Simulation summary

Task: estimate the SOGGA11 result for Fe on the Zn site (Fe_Zn) in wurtzite TeZn in P63mc (1 of 18 replaced).
Answer: calculated electronic gap between occupied and empty levels 0.000 eV

Q: What does optB88-vdW give for neutral Au on the Mg site (Au_Mg) in Au2MgO4 in C2/c (calculated in a cell of 28 atoms)?
A: The calculated electronic gap between occupied and empty levels is 0.080 eV.

Q: What does DFT (PBEsol) give for Te on the S site (Te_S) (next to 2 Cu and 2 Pt) in CuPt2S4 in P-1 (1 of 24 replaced) (remark: doubtful: it relaxed to a cell whose proportions differ from the given one's by over 8%)?
A: The calculated electronic gap between occupied and empty levels is 0.091 eV.

Task: estimate the TPSS result for Pt on the vanadium site (Pt_V) in tetragonal LaO4V (dopant: Pt, 25%).
Answer: calculated electronic gap between occupied and empty levels 0.209 eV